r²SCAN+rVV10 predicts that the reaction N-W(NtBu)2(NMe2)* + NH3 + NH3 → N-W(NtBu)2(NH2)* + HNMe2 + NH3 (co-reactant's ligand exchange; following N-H* + W(NtBu)2(NMe2)2 → N-W(NtBu)2(NMe2)* + HNMe2; the grafted W is bonded to one NH of the surface) on (0001)-oriented beta-Si3N4 with surface concentrations of 6.0 NH2/nm2 and 6.0 NH/nm2 (simulation box cross-sectional area: 1.50 nm2) (remark: charges from the smooth valence density) has a transition-state Bader charge of the reacting tungsten atom of 2.48 e.